DFT results

Hf₃Zn₂C₂ (hafnium zinc carbide) in R3̄m | DFT-r2SCAN | atomic volume 15.1 A^3/atom
Th₂CoGe₂ (thorium cobalt germanide) in C2/m | DFT-r2SCAN | mean formation energy of a set of vacancies 2.05 eV
PbSn₃O₈ (lead tin oxide) in C2/c | DFT-HSE06 | theoretical E_gap 2.22 eV
Ni₅Pt₃ intermetallic in R3̄m, (0001) surface | DFT-r2SCAN | OH adsorption energy (r2SCAN) 0.73 eV | H₂O adsorption energy (r2SCAN) -0.52 eV | ΔE_ad(OH) − ΔE_ad(H₂O) from DFT with r²SCAN 1.25 eV
BaHg in Pm-3m, (221) surface | DFT-r2SCAN | surface energy per unit area 0.51 J/m2
Bi₂O₂Te in I4/mmm | r2SCAN+D4 | ρ 9.54 g/cm3 | formation energy with respect to competing phases -20 meV/atom
LiMgMn₂Te₄ (lithium magnesium manganese telluride) in I4̄, (112) surface | DFT-r2SCAN | surface energy per unit area 0.38 J/m2
Rb2CuAs in Cmcm, (110) surface, slab: large | the study of adsorption in HSE06 (starting from r2SCAN+rVV10's structures) (remark: at this coverage) | DFT-HSE06 adsorption energy of atomic hydrogen 0.40 eV
ordered Hf₀.₈₇₅Zr₀.₁₂₅O₂ in I4̄m2 | DFT-r2SCAN | shear elastic modulus 64 GPa | elastic modulus (E) 174 GPa
CaYPt₄Si₄ (calcium yttrium platinum silicide) in P4mm | DFT-r2SCAN | theoretical E_gap 0.00 eV
Sc₃HfC₃ (scandium hafnium carbide) in I4₁32 | r2SCAN+rVV10 (remark: the magnetic order is undecided) | net spin moment 0.14 Bohr magnetons per atom
Cu₃Ge₂Nb₂O₁₂ (312̄) surface in C2/m | r2SCAN+U (remark: may be polar) | surface energy per unit area 1.23 J/m2